First-principles data

Compound; Case; Functional; Remark; Result
an N vacancy near the interface of Al2O3 on Al0.25Ga0.75N(0001); 6.1 Å into the Al0.25Ga0.75N from interface 2, the N face, (000-1), of Al0.25Ga0.75N against Al2O3, at a site bonded to 4 Ga; TASK; "one site in one model; a metastable level in HSE06; not converged with the cell's size; the same calculation in HSE06 missed its lab check"; transition level above valence band of Al0.25Ga0.75N (+3/+2) 0.48 eV
Se_N at an interfacial N dangling bond with Ga2Al back-bonds in SiO2 on the polar faces of Al0.25Ga0.75N; SiO2/Al0.25Ga0.75N interface 2, nitrogen-polar (000-1) orientation of the Al0.25Ga0.75N, 1.1 Å into the Al0.25Ga0.75N; HSE06; "one site in one model; one charge is only metastable; its depth differs with its charge; this method missed its lab check"; transition level above valence band of Al0.25Ga0.75N (+2/+1) -0.04 eV
a Ga dangling bond (backed by three N) with added F near the interface of Si3N4 on the polar faces of Al0.25Ga0.75N; 0.6 Å into the Al0.25Ga0.75N from interface 1, the metal face, (0001), of Al0.25Ga0.75N against Si3N4; TASK; "one site in one model; one charge is only metastable; the glass itself may hold the carrier; a lower structure may be missing; the passivant also bonds to other atoms; involves a charge at which the stack's own anions bond to each other; the carrier is trapped on other atoms nearby; the same calculation in HSE06 missed its lab check"; transition level above valence band of Al0.25Ga0.75N (+2/+1) -0.13 eV